Calculated properties

wurtzite AlN (P63mc), Bi on Al's site, charge +2, no free-carrier scattering, averaged over directions; r²SCAN + T-matrix and Boltzmann transport (remark: this method missed its lab check on dopants that give free carriers; the defect's scattering is probably a little low); lattice thermal conductivity at room temperature for a defect concentration of 1 × 10¹⁷ cm⁻³ 340 W/mK; lattice thermal conductivity κ_L (300 K, 1e18 defects/cm³) 315 W/mK; 300 K lattice thermal conductivity at a defect density of 1E19 cm-3 240 W/mK; phononic thermal conductivity at room temperature with 1 × 10²⁰ defects per cubic centimeter 106 W/mK; lattice thermal conductivity (LTC) with 1 × 10^21 defects/cm^3 at room temperature 25.3 W/mK
pristine monoclinic ZrO₂(-111) slab after adding 0.8 HF per nm² as adsorbate, cell area 1.33 nm²; r²SCAN+rVV10; no. of broken back bonds (whole cell) 0.0